DFT results

Q: What does GGA-PBEsol give for trigonal strontium magnesium gold germanide SrMgAu$_2$Ge$_2$ (P$\bar{3}$m1)?
A: The bulk modulus is 72 GPa.

Q: What does MACE-MPA-0 (machine-learned potential) give for WPd2Ag (P4/mmm)?
A: The bulk modulus is 159 GPa.

Task: estimate the EAM (force field) result for trigonal Co$_3$CuAl$_2$ intermetallic (P3m1) (remark: doubtful: it relaxed to a cell whose proportions differ from the given one's by over 8%).
Answer: bulk modulus 89 GPa

Task: estimate the vdW-DF3-opt2 result for β-cristobalite SiO$_2$ (I$\bar{4}$2d).
Answer: bulk modulus 26 GPa
Measurements on SiO2 (amorphous, fused quartz) find a bulk modulus of 36.9 GPa (293 K).

Q: What does PET-OMat-S (machine-learned potential) give for CaRhZn2 (Cmcm) (remark: doubtful: the cell is unstable against strain in DFT)?
A: The bulk modulus is 43 GPa.

Task: estimate the MACE-MPA-0 (machine-learned potential) result for CuAgAu2Ga4O8 (C2/m).
Answer: bulk modulus 125 GPa

Task: estimate the GGA-PBEsol result for hexagonal Y$_3$Rh$_2$AgIn$_3$ intermetallic (P$\bar{6}$2m).
Answer: bulk modulus 98 GPa

Task: estimate the rVV10 result for triclinic tungsten tin sulfide WSnS$_4$ (P1).
Answer: bulk modulus 34 GPa

Q: What does GGA-PBEsol give for K4NaAt5 (R-3m)?
A: The bulk modulus is 12 GPa.

Task: estimate the r²SCAN result for CuSbSe (P213).
Answer: bulk modulus 72 GPa

Q: What does SevenNet-l3i5 (machine-learned potential) give for cubic LiPtSn intermetallic (F$\bar{4}$3m)?
A: The bulk modulus is 83 GPa.

Task: estimate the GGA-PBEsol result for monoclinic lithium cadmium cobalt nitride Li$_2$CdCoN$_2$ (Cm) (remark: doubtful: a reported test of magnetic order or of stability may not show what is said of it).
Answer: bulk modulus 76 GPa

Q: What does MACE-MPA-0 (machine-learned potential) give for monoclinic RuCoNi intermetallic (C2/m)?
A: The bulk modulus is 230 GPa.

Task: estimate the SevenNet-0+D3(BJ) (machine-learned potential) result for monoclinic ZrS$_2$Br$_2$ (C2/m).
Answer: bulk modulus 22 GPa

Task: estimate the CHGNet 0.3.0 (machine-learned potential) result for Sr2Ag2NiO2Se2 (I4/mmm).
Answer: bulk modulus 58 GPa

Task: estimate the GGA-PBEsol result for orthorhombic silver nickel gallium fluoride Ag$_2$NiGaF$_8$ (Cmmm).
Answer: bulk modulus 70 GPa